{"compound": "Sn3O4", "space_group": "P21/c", "system": "+3% biaxial strain parallel to (100)", "method": "r2SCAN+rVV10", "ΔE vs. the undeformed cell [meV atom⁻¹]": 13.71, "mean in-plane stress σ∥ (positive = tensile) [GPa]": 4.577}
{"compound": "K2NaBi", "space_group": "P63/mmc", "method": "HSE06 hybrid DFT", "elastic modulus C33 [GPa]": 25.08, "elastic modulus C44 [GPa]": 7.57, "Poisson's ratio from the Hill-averaged bulk and shear moduli": 0.224, "longitudinal sound velocity vl (polycrystalline) [km/s]": 2.837, "S-wave velocity of the polycrystalline material [km/s]": 1.691, "Debye temperature from elastic constants [K]": 163.2}
{"compound": "CsY2TlS4", "space_group": "P-6m2", "method": "SG4", "hole effective mass mh* harmonically averaged over directions [m0]": 0.680, "shear modulus (VRH average) [GPa]": 26.83, "isotropic Young's modulus in the Voigt–Reuss–Hill (VRH) scheme [GPa]": 67.73, "elastic modulus C11 [GPa]": 82.21, "elastic modulus C12 [GPa]": 29.01}
{"compound": "TiPdSi", "space_group": "P-62m", "method": "HSEsol", "S-wave velocity of the polycrystalline material [km/s]": 3.505, "Debye temperature from elastic constants [K]": 480.3}
{"compound": "TiW2Mn", "space_group": "P4/nmm", "method": "r2SCAN meta-GGA", "mean atomic volume [A^3/atom]": 15}
{"compound": "Cs2FeF6", "space_group": "P-3m1", "system": "spins antiparallel between neighbouring (10-10) planes", "method": "DFT-LDA", "largest local magnetic moment (spin contribution) [μB]": 3.395}
{"compound": "Fe2AuPdNi4", "space_group": "P4/mmm", "method": "DFT-LDA", "magnetic moment per atom [μ_B/atom]": 1.1}
{"compound": "C8H6Se2", "space_group": "P21/c", "method": "HSE06+D3(BJ)", "mean atomic volume [A^3/atom]": 12}